DFT results

crystal & symmetry & system & method & remark & result \\
\hline
V$_{2}$PAsS$_{6}$ & Cm, no. 8 & - & PBE+D3(BJ) & - & mean spacing of the layers 6.080 Å \\
Ta2O5 & Pmmn & (010) surface, 19.5 Å film & SevenNet-0 (machine-learned potential) & - & surface energy 0.61 J/m² \\
(11-20)-oriented SrAlGe surface & P-6m2, no. 187 & 8.6 Å film & r2SCAN & - & mean distance to the nearest neighbour 2.761 Å; distance between the film's outermost nuclei 6.848 Å; shortest distance between two atoms 2.446 Å \\
Mg$_{6}$SnPbO$_{2}$ & I4/mmm, no. 139 & boron on the oxygen site, 1 in 6 & PBE & - & lattice constant a 6.313 Å; lattice constant c 8.858 Å; mean distance from the doped site to its 6 nearest neighbours 2.292 Å; change in volume per atom 3.316 % \\
(1 1 0)-oriented TaNbC$_{2}$ surface & P4/mmm, no. 123 & 6.7 Å film & PBEsol & - & work function 3.58 eV \\
(11-20)-oriented MnCo surface & P-6m2, no. 187 & 3.7 Å film & WC & doubtful & work function 4.33 eV \\
HfZr3O8 & I-42m & neutral O vacancy (next to 1 Hf and 1 Zr), 24-atom cell & revTPSS & - & computed widest gap near the Fermi level 2.632 eV; computed gap between filled and empty levels 1.085 eV \\
BiSb$_{3}$Se$_{2}$Te$_{4}$ & Cm, no. 8 & neutral bismuth on the selenium site (6-fold site), 30-atom cell & PBEsol0 & doubtful & net spin moment of the cell 0.000 μB; largest spin moment on one atom 0.000 μB \\